Simulation summary

[GGA-PBEsol] V3Pd6Zn2Cd [Cmmm]: bulk elastic modulus = 182 GPa
[r2SCAN meta-GGA] TiMo₅Sb₂ [P4̄m2]: ρ(300 K) = 20.9 uOhm cm
[GGA-PBEsol] Ti₃Pt₄ [I4/mmm] (remark: without LO-TO splitting): maximum zone-center phonon frequency (no LO-TO splitting) = 271 cm-1
[GGA-PBEsol] stannite CuZn2InS4 [I-42m], +2.4% uniaxial strain along [110], other dimensions held: frequency of the lowest Γ-point optical mode (negative values denote imaginary frequencies) = 82.42 cm-1
[r2SCAN meta-GGA] ilmenite-type MnNiO₃ [R3̄], under biaxial strain of -1% in the (0001) plane: magnetic moment = 0.20 μB per atom; vs experimental value: unstrained MnNiO3 (R-3): saturation moment per atom = 0.152 μB (0 K)
[DFT-LDA] Mg₂ZnO₃ [Cc]: ΔEf = -2.35 eV per atom
[r2SCAN meta-GGA] InAlAsBi [P222₁]: mean atomic volume = 30.1 Å³ per atom
[r2SCAN meta-GGA] chalcopyrite CuBSe₂ [I4̄2d], under biaxial strain of +1.5% in the (001) plane: strain energy per atom = 3.151 meV atom⁻¹, average of the two in-plane principal stresses (tension taken as positive) = 1.950 GPa
[r2SCAN+D3(BJ)-ATM] CsAuF6 [R-3]: mean atomic volume = 17.4 Å³ per atom
[HSE06 hybrid DFT] CsAcO₂ [P6₃/mmc]: calculated smallest valence-to-conduction band gap at the same k-point = 4.177 eV
[B1WC] ScInN₂ [P4/nmm]: calculated smallest valence-to-conduction band gap at the same k-point = 1.675 eV
[HSE06 hybrid DFT] TiVN [P3m1]: DOS within ~0.2 eV of EF = 0.252 states/eV per atom, average Fermi velocity = 3.107 10⁵ m/s, Voigt–Reuss–Hill shear modulus = 119.9 GPa, E_VRH = 309.4 GPa, elastic stiffness coefficient c11 = 452.1 GPa, elastic stiffness coefficient c12 = 173.7 GPa